- hexagonal Os6Sc6Ge3SiB2 [P-6], (10-10) surface plane: DFT (r2SCAN) surface energy 2.16 J/m2